Calculated properties

Crystal	Symmetry	System	Theory	Remark	Log10 of the defect's own diffusion coefficient in cm²/s at 300 °C (in the basal plane)
Re2Al	I4/mmm	interstitial Al	PBEsol + transition-state theory with r²SCAN vibrations	the same calculation in r2SCAN missed its lab check on diffusion in compounds; a lower path may exist	-3.8